First-principles data

Formula	Space group	Case	Method	Remark	Result
monoclinic Cd3Al2SnO8	Cm	-	r²SCAN	doubtful	hole conductivity effective mass (directional harmonic mean) 4.218 m_e
monoclinic MgCd2Zn3O6	Cm	(100) in-plane biaxial strain of +2.4%	GGA-PBEsol	-	hole conductivity effective mass (directional harmonic mean) 0.420 m_e; E_strained − E_unstrained 6.026 meV/atom; average in-plane normal stress (+ tensile, − compressive) 3.168 GPa
hexagonal GaAl2B3N6	P-6m2	-	rVV10	-	hole conductivity effective mass (directional harmonic mean) 0.535 m_e
h-BN	P63/mmc	+1.6% uniaxial strain along [1-100]	rev-vdW-DF2	doubtful	hole conductivity effective mass (directional harmonic mean) 0.969 m_e
hexagonal Ge3Si3N8	P-6	+3% strain applied along the [0001] axis	GGA-PBEsol	-	hole conductivity effective mass (directional harmonic mean) 1.191 m_e; tension-positive uniaxial stress 11.93 GPa
monoclinic YScB4N6	Cm	-	r²SCAN	doubtful	hole conductivity effective mass (directional harmonic mean) 0.809 m_e
trigonal PtSn2S6	P-3m1	-	GGA-PBEsol	-	hole conductivity effective mass (directional harmonic mean) 1.576 m_e
trigonal GeSi3	P3m1	at a pressure of 0.5 GPa	revPBE	-	hole conductivity effective mass (directional harmonic mean) 0.194 m_e
cubic Y2Zr2O7	Fd-3m	-2.4% biaxial (001) strain at constant perpendicular cell length	r2SCAN+rVV10	doubtful	hole conductivity effective mass (directional harmonic mean) 0.846 m_e
trigonal Mg6Se5Te	P3m1	-	GGA-PBE	-	hole conductivity effective mass (directional harmonic mean) 0.527 m_e; Voigt–Reuss–Hill shear modulus 14.95 GPa; isotropic Young's modulus in the Voigt–Reuss–Hill (VRH) scheme 40.14 GPa; C11 64.36 GPa; C12 34.69 GPa
trigonal HgPbSe2	P3m1	-	WC	-	hole conductivity effective mass (directional harmonic mean) 0.511 m_e
ZrSiC2	R3m	at 7.5 GPa	LAK	-	hole conductivity effective mass (directional harmonic mean) 0.778 m_e
Rb3Ca2Cl7	I4/mmm	-	revPBE+D3(BJ)	-	hole conductivity effective mass (directional harmonic mean) 2.368 m_e
InGa4As5	I-4m2	-2% biaxial strain in the (110) plane	GGA-PBEsol	doubtful: the gap is so narrow that the bands may be inverted	hole conductivity effective mass (directional harmonic mean) 0.042 m_e
tetragonal MgLaLuO4	I4mm	-	GGA-PBEsol	doubtful	hole conductivity effective mass (directional harmonic mean) 2.102 m_e
rhombohedral Zn2SnGeO6	R3	+1.5% biaxial (0001) strain at constant perpendicular cell length	r²SCAN	doubtful	hole conductivity effective mass (directional harmonic mean) 3.581 m_e